## CsCoScSe3 in Cmcm
r²SCAN+rVV10 results
CBM effective mass: 2.20 m_e

## hexagonal CsSb4O6Br in P6/mmm, no. 191
r²SCAN+rVV10 results
oxygen 2p occupation number per atom: 5.0
occupied O 2p band centre relative to the VBM: -2.99 eV
bromine 4p occupation number per atom: 5.6
occupied Br 4p band centre relative to the VBM: -1.08 eV

## rhombohedral SnCrSe3 in R-3, no. 148
r²SCAN+rVV10 results
net spin moment: 0.60 μ_B/atom

## Dy2Mo2O7 in I41/a
r²SCAN+U results
average Bader volume of Dy: 13.2 Å³
average Bader volume of Mo: 10.9 Å³
average Bader volume of O: 12.5 Å³

## orthorhombic WHfSi in Pnma, no. 62
DFT (r2SCAN) results
hafnium 5d occupation number per atom: 3.2
occupied Hf 5d band center relative to the Fermi level: -2.85 eV
tungsten 5d occupation number per atom: 5.1
occupied W 5d band center relative to the Fermi level: -3.01 eV
silicon 3p occupation number per atom: 2.9
occupied Si 3p band center relative to the Fermi level: -4.09 eV

## monoclinic KRbCsI3 in P21/m, no. 11
r²SCAN+rVV10 results
cesium 5p occupation number per atom: 6.0
occupied Cs 5p band centre relative to the VBM: -7.12 eV
rubidium 4p occupation number per atom: 6.0
occupied Rb 4p band centre relative to the VBM: -9.65 eV
potassium 3p occupation number per atom: 6.0
occupied K 3p band centre relative to the VBM: -12.71 eV

## Cu2Se in P4212
DFT (r2SCAN) results
lightness (L*): 62
a* value: 1
colour coordinate b*: -3
C*ab: 3

## Sc2CrVO6 in R3
r²SCAN+U results
calculated bandgap: 1.64 eV